[r²SCAN] amorphous In-Ga oxide (In:Ga = 1:5), Ga atom (bonded to 4 O; 3.32 Å from the defect) at interstitial H (charge +1; as a hydroxyl; nearest metals Ga at 2.4 Å, Ga at 2.5 Å, In at 2.5 Å, Ga at 2.7 Å and Ga at 3.3 Å) (remark: not checked against measurements; a learned potential made the glass; without the cell's charged background, about 0.2 eV higher per unit of positive charge; with the core hole its sign may differ): initial-state Ga 1s core-level binding energy shift relative to the Ga average in the defect-free film = 0.16 eV, Ga 1s binding energy shift without final-state effects, relative to the same atom in the absence of the defect = -0.05 eV
[r²SCAN] amorphous gallium zinc oxide with an atomic Ga:Zn ratio of 2:1, Ga atom (bonded to 4 O; to 5 O without the defect; 2.38 Å from the defect) at an O vacancy (charge 0; the missing O was bonded to 2 Ga and 1 Zn; nearest metals Ga at 1.7 Å, Zn at 1.7 Å, Ga at 2.4 Å, Ga at 3.2 Å and Ga at 3.5 Å) (remark: not checked against measurements; a learned potential made the glass; with the core hole its sign may differ): initial-state Ga 1s core-level binding energy shift relative to the Ga average in the defect-free film = 0.38 eV, Ga 1s binding energy shift without final-state effects, relative to the same atom in the absence of the defect = 0.35 eV
[r²SCAN] amorphous In-Ga-Zn oxide (In:Ga:Zn = 2:3:1), Ga atom (neighbours O at 1.89, 1.91, 1.94, 2.00 and 2.01 Å; nearest metal In at 3.11 Å), defect-free, quenched sample 6 (remark: not checked against measurements; a learned potential made the glass): initial-state Ga 1s core-level binding energy shift relative to the Ga average in the defect-free film = -0.06 eV
[r²SCAN] amorphous Ga2O3, Ga atom (bonded to 6 O; 2.61 Å from the defect) at interstitial H (charge -1; as a hydroxyl; nearest metals Ga at 2.5 Å, Ga at 2.6 Å, Ga at 2.9 Å, Ga at 3.2 Å and Ga at 3.2 Å) (remark: not checked against measurements; a learned potential made the glass; it may ionize in a larger cell; metals trap two of the electrons; without the cell's charged background, about 0.2 eV higher per unit of positive charge; with the core hole its sign may differ): initial-state Ga 1s core-level binding energy shift relative to the Ga average in the defect-free film = -0.52 eV, Ga 1s binding energy shift without final-state effects, relative to the same atom in the absence of the defect = -0.12 eV
[r²SCAN] non-crystalline In–Ga–Zn oxide with [In]:[Ga]:[Zn] = 3:2:1, Ga atom (bonded to 4 O; 3.15 Å from the defect) at interstitial H (charge -1; as H on metal; nearest metals Zn at 1.7 Å, Zn at 1.8 Å, Ga at 3.1 Å, Zn at 3.1 Å and Ga at 3.2 Å) (remark: not checked against measurements; a learned potential made the glass; usually not the lowest form at this charge; without the cell's charged background, about 0.2 eV higher per unit of positive charge; with the core hole its sign may differ): initial-state Ga 1s core-level binding energy shift relative to the Ga average in the defect-free film = 0.37 eV, Ga 1s binding energy shift without final-state effects, relative to the same atom in the absence of the defect = -0.08 eV
[r²SCAN] amorphous gallium zinc oxide with an atomic Ga:Zn ratio of 5:1, Ga atom (bonded to 4 O; 2.43 Å from the defect) at interstitial H (charge -1; as a hydroxyl; nearest metals Ga at 2.4 Å, Ga at 2.5 Å, Ga at 2.8 Å, Ga at 3.0 Å and Ga at 3.2 Å) (remark: not checked against measurements; a learned potential made the glass; metals trap two of the electrons; includes a lasting rearrangement of the glass; without the cell's charged background, about 0.2 eV higher per unit of positive charge; with the core hole its sign may differ): initial-state Ga 1s core-level binding energy shift relative to the Ga average in the defect-free film = -0.12 eV, Ga 1s binding energy shift without final-state effects, relative to the same atom in the absence of the defect = -0.64 eV
[r²SCAN] amorphous gallium zinc oxide with an atomic Ga:Zn ratio of 1:1, Ga atom (bonded to 4 O; 3.48 Å from the defect) at an O vacancy (charge 0; the missing O was bonded to 2 Ga and 1 Zn; nearest metals Ga at 1.5 Å, Ga at 1.7 Å, Zn at 2.5 Å, Ga at 3.5 Å and Ga at 3.8 Å) (remark: not checked against measurements; a learned potential made the glass; with the core hole its sign may differ): initial-state Ga 1s core-level binding energy shift relative to the Ga average in the defect-free film = -0.01 eV, Ga 1s binding energy shift without final-state effects, relative to the same atom in the absence of the defect = 0.14 eV
[r²SCAN] amorphous indium gallium oxide with an atomic In:Ga ratio of 1:2, Ga atom (bonded to 5 O; to 4 O without the defect; 3.86 Å from the defect) at an O vacancy holding one H (charge +1; as H on metal; the missing O was bonded to 3 Ga; nearest metals Ga at 1.7 Å, Ga at 1.9 Å, Ga at 2.2 Å, In at 3.2 Å and Ga at 3.7 Å) (remark: not checked against measurements; a learned potential made the glass; includes a lasting rearrangement of the glass; without the cell's charged background, about 0.2 eV higher per unit of positive charge; with the core hole its sign may differ): initial-state Ga 1s core-level binding energy shift relative to the Ga average in the defect-free film = 0.47 eV, Ga 1s binding energy shift without final-state effects, relative to the same atom in the absence of the defect = -0.04 eV